Simulation summary

formula	space group	theory	net moment [μB/atom]
K3NaAg4(NO3)4F4	P1	r2SCAN	0.00
CaLa₂Fe₃Ru₃Si₆	I4̄m2	r2SCAN	0.00